grain boundary diffusion of O in bcc Mo along the Σ5(310)[001] symmetric tilt boundary by DFT (PBEsol) (remark: the same calculation in r2SCAN missed its lab check) => barrier to interstitial diffusion of O along [001] 0.87 eV, barrier to interstitial diffusion of O along [1-30] 0.88 eV
oxygen grain-boundary diffusion along the CSL Σ5 (210)[001] symmetric tilt boundary in face-centred cubic rhodium by RPBE (remark: the same calculation in r2SCAN missed its lab check) => barrier to interstitial diffusion of O along [001] 0.66 eV, barrier to interstitial diffusion of O along [1-20] 0.93 eV